Calculated properties

ordered In0.5Al0.5As0.5Sb0.5 (R3m), Ge incorporated on the Al sublattice, 1 of 7 replaced
functional: DFT (PBEsol)
substitution energy E_sub: 1.17 eV

wurtzite InAs (P63mc), Au incorporated on the In sublattice, 1 of 18 replaced
functional: SCAN+rVV10
remark: doubtful: it includes the strain energy of another functional's geometry
substitution energy E_sub: 1.61 eV

RbK2P (Fm-3m), Bi incorporated on the P sublattice, 1 of 8 replaced
functional: r2SCAN+D3(BJ)
substitution energy E_sub: -0.45 eV

MgZnSnO4 (Cm), F incorporated on the O sublattice (site 5 of 6), 1 of 16 replaced
functional: optB88-vdW
remark: doubtful: it includes the strain energy of another functional's geometry
substitution energy E_sub: -0.12 eV

tetragonal scheelite BiVO4, Ag incorporated on the Bi sublattice, 1 of 4 replaced
functional: WC
remark: doubtful: it includes the strain energy of another functional's geometry
substitution energy E_sub: 5.07 eV

Ti3Sn (Pm-3m), Nb incorporated on the Sn sublattice, 1 of 8 replaced
functional: r2SCAN-L
remark: doubtful: it includes the strain energy of another functional's geometry
substitution energy E_sub: 1.03 eV

Sr2Zn2GeSn (P-6m2), Si substituting for Ge, 1 in 4
functional: PET-OMat-S (machine-learned potential)
substitution energy E_sub: 0.35 eV

Cs4AuHCl2 (P2/m), Te incorporated on the Cl sublattice (site 1 of 2), 1 of 8 replaced
functional: r2SCAN meta-GGA
substitution energy E_sub: 3.26 eV

rhombohedral Bi2Se3, Te incorporated on the Se sublattice (6-fold site), 1 of 21 replaced
functional: rVV10
substitution energy E_sub: 0.52 eV

V2Mn3Ru3 (R3m), Co incorporated on the Ru sublattice (site 2 of 3), 1 of 12 replaced
functional: r2SCAN meta-GGA
remark: doubtful
substitution energy E_sub: 0.17 eV

eta2-AlCu (C2/m), Hg incorporated on the Al sublattice (next to 5 Al and 6 Cu), 1 of 15 replaced
functional: r2SCAN+SOC
remark: doubtful: it includes the strain energy of another functional's geometry
substitution energy E_sub: 0.76 eV

Mg2Sc3Pt3 (P63/mcm), Ir substituting for Pt, 1 in 12
functional: DFT (PBEsol)
substitution energy E_sub: 0.77 eV

Ti2Ni-type Hf2Pt, Ti incorporated on the Hf sublattice (14-fold site), 1 of 16 replaced
functional: SCAN+rVV10
remark: doubtful: it includes the strain energy of another functional's geometry
substitution energy E_sub: 0.13 eV

AgAlS2 (P3m1), Pb incorporated on the Al sublattice, 1 of 9 replaced
functional: r2SCAN+rVV10
substitution energy E_sub: 3.35 eV

Ta2MoAlN2 (P21/m), Zr incorporated on the Ta sublattice (site 1 of 2), 1 of 8 replaced
functional: DFT (PBEsol)
substitution energy E_sub: -1.40 eV

D03 Cu3Al, Ag incorporated on the Al sublattice, 1 of 8 replaced
functional: r2SCAN+SOC
remark: doubtful
substitution energy E_sub: 1.27 eV

Sr2AlNbO6 (Fm-3m), Bi substituting for Nb, 1 in 4
functional: r2SCAN+rVV10
substitution energy E_sub: 8.18 eV

Mg2Cd4S5Se (Cm), Mn incorporated on the Cd sublattice (site 2 of 4), 1 of 12 replaced
functional: DFT-LDA
remark: doubtful: it includes the strain energy of another functional's geometry
substitution energy E_sub: 0.35 eV

Ba5Ta4O15 (P-3m1), Ir substituting for Ta (3-fold site), 1 in 4
functional: SevenNet-0 (machine-learned potential)
substitution energy E_sub: 8.36 eV

ordered Cd0.2Hg0.6Zn0.2Se (Imm2), Cl incorporated on the Se sublattice (site 4 of 5), 1 of 15 replaced
functional: DFT (PBEsol)
substitution energy E_sub: -0.04 eV

ordered ScAs0.5Sb0.5 (R-3m), Ge incorporated on the Sb sublattice, 1 of 7 replaced
functional: HSE06 hybrid DFT
remark: doubtful: it includes the strain energy of another functional's geometry
substitution energy E_sub: 0.98 eV

L12 Ni3Fe, Pt incorporated on the Ni sublattice, 1 of 24 replaced
functional: PET-OMat-S (machine-learned potential)
substitution energy E_sub: -0.25 eV

L21 FeCo2Ga, Nb incorporated on the Fe sublattice, 1 of 8 replaced
functional: SevenNet-0 (machine-learned potential)
substitution energy E_sub: -0.11 eV

Sc5Ge3 (P63/mcm), Na incorporated on the Ge sublattice, 1 of 12 replaced
functional: DFT (PBEsol)
substitution energy E_sub: 4.51 eV

MgGd3O (R-3m), Li incorporated on the Mg sublattice, 1 of 6 replaced
functional: DFT (PBEsol)
substitution energy E_sub: 0.76 eV

InAl2N2P (Cm), O incorporated on the N sublattice (site 3 of 4), 1 of 12 replaced
functional: r2SCAN+D3(BJ)
substitution energy E_sub: -1.21 eV

Rb2HgSnTe4 (I-42m), Sr incorporated on the Rb sublattice, 1 of 8 replaced
functional: SevenNet-l3i5+D3(BJ) (machine-learned potential)
substitution energy E_sub: -1.24 eV

Sr3V2O8 (R-3m), Ir incorporated on the Sr sublattice (10-fold site), 1 of 6 replaced
functional: r2SCAN meta-GGA
substitution energy E_sub: 10.61 eV

ordered Hf1.5Zr0.5Rh (P4mm), Ta incorporated on the Hf sublattice (next to 5 Hf, 4 Rh and 4 Zr), 1 of 12 replaced
functional: r2SCAN meta-GGA
substitution energy E_sub: 0.44 eV

L12 CoPt3, Be incorporated on the Co sublattice, 1 of 8 replaced
functional: r2SCAN+rVV10
remark: doubtful: it includes the strain energy of another functional's geometry
substitution energy E_sub: -0.43 eV

Hf4ZnGeC2 (P-6m2), Sc substituting for Hf (site 2 of 2), 1 in 16
functional: PET-MAD-S 1.6 (machine-learned potential)
substitution energy E_sub: 0.23 eV

RbTlI2 (R3m), Cd substituting for Tl, 1 in 7
functional: r2SCAN meta-GGA
substitution energy E_sub: 1.48 eV